Computed values

Task: estimate the DFT (r2SCAN) result for Sc3CrFe8 [R3m, no. 160].
Answer: plasma energy 3.15 eV, rms Fermi velocity ⟨v_F²⟩^(1/2) 2.54 ×10⁵ m/s, interconnect figure of merit ρλ 18.6 ×10⁻¹⁶ Ω m², minimum unscreened plasma frequency 3.05 eV, plasma frequency along the direction where it is highest 3.19 eV and product of bulk resistivity and mean free path (ρ_0λ) along the optimal axis 17.0 ×10⁻¹⁶ Ω m²

Q: What does DFT (r2SCAN) give for ZnGaON [Pca21, no. 29]?
A: The V_zz(N) is -0.74 ×10²¹ V/m², the nitrogen electric field gradient (EFG) asymmetry parameter is 0.09, the N NQCC (absolute value) is 0.364 MHz and the highest zero-field quadrupole resonance frequency of the N nuclei is 0.281 MHz.

Task: estimate the DFT (r2SCAN) result for BaNb4O6 [P4/mmm].
Answer: imaginary dielectric function ε_2 (interband only) at 0.5 eV 5.9, imaginary dielectric function ε_2 (interband only) at 0.75 eV 4.9, imaginary dielectric function ε_2 (interband only) at 1 eV 5.3, imaginary dielectric function ε_2 (interband only) at 1.25 eV 9.4, imaginary dielectric function ε_2 (interband only) at 1.5 eV 10 and imaginary dielectric function ε_2 (interband only) at 2 eV 14

Q: What does hybrid DFT (HSE06) give for InSiSe3 [C2/m, no. 12]?
A: The calculated lowest direct bandgap is 1.68 eV and the calculated energy gap including spin-orbit interaction is 1.25 eV.

Q: What does DFT (r2SCAN) give for Ba2Rh2Zn3 [C2/m]?
A: The bulk resistivity times mean free path along the axis where the product is largest is 31.8 ×10⁻¹⁶ Ω m².

Task: estimate the DFT (r2SCAN) result for Eu2Si5N8 [Pmn21, no. 31].
Answer: effective density of states in the valence band at 300 K 1.7e+21 cm^-3, valence-band separation E_v1 − E_v2 within the VBM spin channel 0.00 eV and absolute VBM↑–VBM↓ separation 2.56 eV

Task: estimate the r2SCAN+rVV10 shifted to the HSE06 gap result for Cs3Nd2BiSe6 [C2/m, no. 12].
Answer: refractive index along c* at a wavelength of 589 nm 2.53, RI at 589 nm (along b) 2.73 and index of refraction for a-polarized light (589 nm) 2.73

Q: What does r2SCAN+rVV10 give for Sr3As2O [Pbam]?
A: The bulk modulus B is 49 GPa.